Calculated properties

polar orthorhombic (Pca21) Hf0.25Zr0.75O2 with Ba on 6.25% of the cation sites and compensating vacancies on 3.12% of the O sites, stress-free, Zr23Hf7Ba2O62 SQS supercell, one configuration by r²SCAN+rVV10 => effective coordination number (ECN) of Ba 6.8, average bond length lav of Ba 2.612 Å, effective coordination number (ECN) of Zr 6.5, average bond length lav of Zr 2.140 Å, effective coordination number (ECN) of Hf 6.6, average bond length lav of Hf 2.125 Å
IrSi (Pnma), hop of a host Ir atom into an adjacent Ir vacancy, migration path of 2.83 Å, initial-to-final site vector (-0.5, 0, 0.09) in crystal coordinates by RPBE + a wind-force scattering model (remark: the same calculation in r2SCAN missed its lab check; the crystal distorts easily, so it may depend on the cell; may depend on the cell's size; another atom leaves its site on the way; its sign is often wrong in transition metals) => wind effective charge–resistivity product K for current along the hop direction (negative if the atom is pushed with the electrons) -320 μΩ-cm
diamond-cubic Ge (Fd-3m), S on Ge's site, neutral by PBEsol (partly with r²SCAN force constants) + T-matrix and Boltzmann transport (remark: the same calculation in r2SCAN missed its lab check; rough, as its electronic state depends on the k-points; the host's gap nearly or wholly closes in this functional; the force constants are rough) => defect concentration for a 10% reduction in lattice thermal conductivity at room temperature 1.1e+19 per cm³, defect concentration for a 50% reduction in lattice thermal conductivity at room temperature 1.8e+20 per cm³
amorphous In-Ga-Zn oxide (In:Ga:Zn = 4:2:3), Zn atom (bonded to 4 O; 2.50 Å from the defect) at interstitial H (charge +1; as a hydroxyl; nearest metals Zn at 2.4 Å, In at 2.5 Å, Zn at 2.5 Å, In at 2.6 Å and In at 2.6 Å) by DFT-r2SCAN (remark: such values missed their lab check; a learned potential made the glass) => ⁶⁷Zn NQCC (C_Q) 16.5 MHz, asymmetry ηQ of the quadrupole coupling tensor 0.26
a-Al2O3 with a surface OH coverage of 7.2 per nm², full inhibitor layer of (diethylamino)trimethylsilane (bound by SiMe3(NEt2) + H* → SiC3H9* + C4H11N), inhibitor coverage 2.7 nm⁻² (molecules), 1.11 nm² cell by r²SCAN+rVV10 (remark: one patch of a glass that a learned potential made; the slab has a lower form; this layer may not form) => widest pinhole diameter upon removal of the most weakly adsorbed molecule 4.9 Å, fraction of the surface shadowed by the molecules' van der Waals spheres 0.77, D_max of the openings in the layer 3.4 Å, average height of each molecule's highest atom above the surface 3.6 Å
TiSi (Pnma), free-standing 0.75 nm thick (001) film, 12 atomic layers, both faces Si/Ti-terminated and cut 1.13 Å above the next Si/Ti layer, 300 K, current along [010] by PBEsol on rescaled r²SCAN geometries (remark: not checked against measurements) => ballistic conductance per unit width 3.49 G₀/nm, ballistic conductance normalised to cross-sectional area 0.363 ×10¹⁵ S/m², ratio of ballistic conductance per cross-sectional area to that of the bulk 1.38, conductivity normalised by its bulk value at the same constant τ 0.831
C54 TiSi2 (Fddd), averaged over orientations, single crystal with fully diffuse surfaces, with a the shortest axis and c the longest by r²SCAN + a Boltzmann size-effect model (remark: not checked against measurements; its bulk resistivity comes from a calculation that missed its lab check) => film resistivity ρ at t = 5 nm, T = 295 K 23.0 μΩ-cm, film resistivity ρ at t = 10 nm, T = 295 K 17.2 μΩ-cm, film resistivity ρ at t = 20 nm, T = 295 K 14.0 μΩ-cm, film resistivity ρ at t = 50 nm, T = 295 K 12.1 μΩ-cm
Si-O bond-breaking step for hydridosilsesquioxane (cluster model SiH(OH)2-OSiH3) reacting with the HF/H3O⁺ pair in water, with 3 extra waters treated explicitly, 1 mol L⁻¹ preassembled etchant, via an associative path other than the lowest path identified by r²SCAN-D4/SMD//B3LYP-D4 (remark: this method missed its lab check) => activation free energy at 25 °C (largest rise from the reactants or any earlier minimum) 58.5 kJ mol⁻¹